DFT results

Q: What does HSE06 give for the C_O defect in cubic perovskite strontium titanate (remark: the host's gap is unsure)?
A: The transition level above valence band (+4/-2) is 2.73 eV and the transition level below conduction band (+4/-2) is 0.61 eV.

Task: estimate the r²SCAN+rVV10 + spin-orbit coupling result for a vacancy of Se beside a vacancy of Se in the same plane in free-standing monolayer GeSe (puckered) (remark: the same atoms are lower as another defect; such values missed their lab check).
Answer: transition level above valence band (+1/0) 0.00 eV, transition level below conduction band (+1/0) 1.57 eV, transition level relative to the vacuum level (+1/0) -4.97 eV, transition level above valence band (0/-1) 1.23 eV, transition level below conduction band (0/-1) 0.34 eV and transition level relative to the vacuum level (0/-1) -3.74 eV

Task: estimate the HSE06 result for the Ru_Cd defect in hexagonal cadmium selenide (remark: spin-orbit coupling matters here, and is left out; less sure for a partly filled d or f shell; a charge may not be stable).
Answer: transition level above valence band (+2/+1) 0.43 eV, transition level below conduction band (+2/+1) 1.15 eV, transition level above valence band (+1/0) 0.65 eV and transition level below conduction band (+1/0) 0.94 eV

Q: What does r²SCAN with HSE06 band edges give for the B_N defect in alpha-silicon nitride (#159) (at the 2a Wyckoff position with 3 Si nearest neighbours, average distance 1.73 Å) (remark: the host's gap may be too narrow)?
A: The transition level above valence band (+1/0) is 0.75 eV, the transition level below conduction band (+1/0) is 5.38 eV, the transition level above valence band (0/-1) is 3.92 eV, the transition level below conduction band (0/-1) is 2.21 eV, the transition level above valence band (-1/-2) is 5.03 eV and the transition level below conduction band (-1/-2) is 1.10 eV.

Task: estimate the DD-RSH-CAM result for Pb on Si's site in Si2ON2 (Cmc21) (remark: spin-orbit coupling matters here, and is left out; the carriers may be the host's own; a charge may not be stable; the host's gap may be too wide).
Answer: transition level above valence band (-2/-4) 7.55 eV and transition level below conduction band (-2/-4) 0.56 eV

Q: What does G0W0@r²SCAN + r²SCAN relaxation energies give for a Br substitutional on As in gallium arsenide (remark: not converged with the cell's size; spin-orbit coupling matters here, and is left out; a charge may not be stable; not checked against measurements)?
A: The transition level above valence band (+2/+1) is 1.37 eV and the transition level above valence band (+1/0) is 1.33 eV.

Q: What does DD-RSH-CAM give for the Ce_Zr defect in tetragonal zirconia (remark: less sure for a partly filled d or f shell; not checked against measurements)?
A: The transition level above valence band (0/-1) is 4.34 eV and the transition level below conduction band (0/-1) is 2.33 eV.

Task: estimate the r²SCAN with HSE06 band edges result for the Ga_Zr defect in triclinic HZO (HfZrO₄) (#2) (ordered alloy) (remark: a charge may not be stable; the carriers may be the host's own; the host's gap may be too narrow; this method missed its lab check).
Answer: transition level above valence band (-2/-3) 5.30 eV and transition level below conduction band (-2/-3) 0.08 eV

Task: estimate the DD-RSH-CAM result for Sb on Te's site in 2H-MoTe2 (P63/mmc) (remark: may be too deep; this method missed its lab check).
Answer: transition level above valence band (0/-1) 0.22 eV and transition level below conduction band (0/-1) 0.92 eV

Task: estimate the r²SCAN+rVV10 with HSE06 band edges result for interstitial Cl in 3R-MoS2 (R3m) (remark: a lower state may be missing).
Answer: transition level above valence band (+1/-1) 0.73 eV and transition level below conduction band (+1/-1) 0.70 eV

Q: What does rev-vdW-DF2 give for Cl on Se's site in free-standing monolayer GaSe (remark: such values missed their lab check)?
A: The transition level above valence band (+1/0) is 1.45 eV, the transition level below conduction band (+1/0) is 0.41 eV, the transition level relative to the vacuum level (+1/0) is -4.56 eV, the transition level above valence band (0/-1) is 1.56 eV, the transition level below conduction band (0/-1) is 0.30 eV and the transition level relative to the vacuum level (0/-1) is -4.46 eV.

Task: estimate the r²SCAN+rVV10 + spin-orbit coupling result for Pd on Pt's site in free-standing monolayer 1T-PtSe2 (remark: such values missed their lab check).
Answer: transition level above valence band (0/-1) 1.50 eV, transition level below conduction band (0/-1) -0.11 eV and transition level relative to the vacuum level (0/-1) -4.25 eV

Task: estimate the DD-r²SCAN result for the Ge_Al–Hᵢ center in α-alumina (#167) (lowest-energy structure taken separately for each charge) (remark: not checked against measurements).
Answer: transition level above valence band (-1/-2) 7.45 eV, pressure coefficient of the transition level's height above the valence band (-1/-2) 40 meV/GPa and pressure coefficient of the transition level's depth below the conduction band (-1/-2) 11 meV/GPa

Task: estimate the r2SCAN result for the Ga_Si–V_Si center in silicon (Si) (total magnetic moment 0 μB for q = +1 and 1 μB for q = 0) (remark: this method missed its lab check).
Answer: transition level above valence band (+1/0) 0.10 eV and transition level below conduction band (+1/0) 0.67 eV

Task: estimate the dielectric-dependent range-separated hybrid r²SCAN result for CH_S in free-standing monolayer 1T-HfS₂ (remark: one charge is never the lowest in HSE06 (negative U); such values missed their lab check).
Answer: transition level above valence band (+1/0) 1.47 eV, transition level below conduction band (+1/0) 1.58 eV and transition level relative to the vacuum level (+1/0) -6.02 eV

Task: estimate the r²SCAN+rVV10 with HSE06 band edges result for the F_Sb defect in gallium antimonide (GaSb) (remark: an unsure finite-size correction; spin-orbit coupling matters here, and is left out).
Answer: transition level above valence band (0/-2) 0.43 eV and transition level below conduction band (0/-2) 0.45 eV

Task: estimate the r2SCAN result for the Zn_Si defect in 4H-silicon carbide (lowest-energy structure taken separately for each charge) (remark: not checked against measurements).
Answer: transition level above valence band (-1/-2) 1.06 eV, pressure coefficient of the transition level's height above the valence band (-1/-2) 3 meV/GPa and pressure coefficient of the transition level's depth below the conduction band (-1/-2) -1 meV/GPa

Q: What does r2SCAN give for the Sb_Ga defect in gallium nitride (GaN) (total magnetic moment 0 μB for q = +2 and 1 μB for q = +1) (remark: this method missed its lab check)?
A: The transition level above valence band (+2/+1) is 1.93 eV and the transition level below conduction band (+2/+1) is 0.43 eV.

Task: estimate the HISS result for the Irᵢ defect in monoclinic hafnium oxide (#14) (total magnetic moment 0 μB for q = +1 and 1 μB for q = 0) (remark: one charge is never the lowest (negative U); this method missed its lab check).
Answer: transition level above valence band (+1/0) 5.87 eV and transition level below conduction band (+1/0) 0.71 eV

Task: estimate the G0W0@r²SCAN + r²SCAN relaxation energies result for the Cu_Ti defect in rhombohedral barium titanate (#160) (remark: less sure for a partly filled d or f shell; the host's gap is unsure; a doubtful quasiparticle; not converged with the cell's size; not checked against measurements).
Answer: transition level above valence band (-2/-3) 3.62 eV

Q: What does HSE06 give for Ru_Mo in free-standing monolayer 2H-MoSe₂ (remark: such values missed their lab check)?
A: The transition level above valence band (+2/+1) is -0.09 eV, the transition level below conduction band (+2/+1) is 2.07 eV, the transition level relative to the vacuum level (+2/+1) is -5.81 eV, the transition level above valence band (+1/0) is 0.72 eV, the transition level below conduction band (+1/0) is 1.26 eV and the transition level relative to the vacuum level (+1/0) is -5.00 eV.

Task: estimate the rev-vdW-DF2 result for Zr_W in free-standing monolayer 2H-WSe₂ (remark: such values missed their lab check).
Answer: transition level above valence band (-1/-2) 1.34 eV, transition level below conduction band (-1/-2) 0.26 eV and transition level relative to the vacuum level (-1/-2) -3.97 eV

Task: estimate the r2SCAN result for the N_O–N_O center in monoclinic IGZO (InGaZnO₄) (#10) (cation-ordered cell, minimum-energy defect configuration for every charge state) (remark: its two charges lie on unlike sites or axes; not checked against measurements).
Answer: transition level above valence band (+1/-1) 1.15 eV, pressure coefficient of the transition level's height above the valence band (+1/-1) -5 meV/GPa and pressure coefficient of the transition level's depth below the conduction band (+1/-1) 25 meV/GPa

Task: estimate the r²SCAN+rVV10 result for F on Te's site in free-standing monolayer 2H-WTe2 (remark: such values missed their lab check).
Answer: transition level above valence band (+1/0) 0.50 eV, transition level below conduction band (+1/0) 0.68 eV, transition level relative to the vacuum level (+1/0) -4.38 eV, transition level above valence band (0/-1) 1.08 eV, transition level below conduction band (0/-1) 0.09 eV and transition level relative to the vacuum level (0/-1) -3.79 eV

Task: estimate the r²SCAN+rVV10 result for Sn_Si defect in a free-standing WSi₂N₄ monolayer (remark: an unsure charge correction; such values missed their lab check).
Answer: transition level above valence band (-1/-2) 1.51 eV, transition level below conduction band (-1/-2) 0.73 eV and transition level relative to the vacuum level (-1/-2) -3.71 eV

Task: estimate the rev-vdW-DF2 result for single Se adatom on a freestanding 1T-SnSe₂ monolayer (remark: one charge is never the lowest in HSE06 (negative U); such values missed their lab check).
Answer: transition level above valence band (+2/+1) -0.21 eV, transition level below conduction band (+2/+1) 0.92 eV, transition level relative to the vacuum level (+2/+1) -6.38 eV, transition level above valence band (+1/0) 0.10 eV, transition level below conduction band (+1/0) 0.61 eV and transition level relative to the vacuum level (+1/0) -6.07 eV

Task: estimate the HSE06 result for a substitutional nitrogen impurity (N_O) in amorphous In-Ga-Zn-O of composition In:Ga:Zn = 1:1:2 (O site with initial bond lengths O–Zn = 1.93, 2.01, 2.11 Å and O–In = 2.08 Å) (remark: a learned potential made the glass; not checked against measurements, and a related check on crystals missed; one site in one model).
Answer: transition level above valence band (+1/-1) 1.83 eV

Q: What does r²SCAN with HSE06 band edges give for interstitial Cu in bixbyite In2O3 (Ia-3) (remark: a lower state may be missing; less sure for a partly filled d or f shell; an unsure finite-size correction; the carriers may be the host's own; a charge may not be stable; the host's gap may be too narrow)?
A: The transition level above valence band (+3/+2) is 0.30 eV and the transition level below conduction band (+3/+2) is 2.30 eV.

Task: estimate the r2SCAN result for O on As's site in zinc-blende AlAs (F-43m) (in its lowest form at each charge) (remark: not checked against measurements).
Answer: transition level above valence band (0/-1) 1.25 eV, pressure coefficient of the transition level's height above the valence band (0/-1) -18 meV/GPa and pressure coefficient of the transition level's depth below the conduction band (0/-1) -1 meV/GPa

Task: estimate the HSE06 result for the Fᵢ defect in rutile germanium dioxide (#136) (remark: a lower state may be missing; the host's gap may be too narrow; this method missed its lab check).
Answer: transition level above valence band (+1/-1) 2.53 eV and transition level below conduction band (+1/-1) 1.27 eV

Task: estimate the DD-RSH-CAM + a hydrogenic model with r²SCAN's band mass result for the Se_P defect in cubic In₄AsP₃ (#215) (ordered alloy) (remark: this method missed its lab check).
Answer: transition level above valence band (+1/0) 1.18 eV and transition level below conduction band (+1/0) 0.00 eV

Q: What does r²SCAN with HSE06 band edges give for the Rh_Ta defect in B-tantalum pentoxide (#15) (remark: less sure for a partly filled d or f shell; the carriers may be the host's own; a charge may not be stable; the host's gap is unsure)?
A: The transition level above valence band (+3/+2) is 0.49 eV and the transition level below conduction band (+3/+2) is 4.25 eV.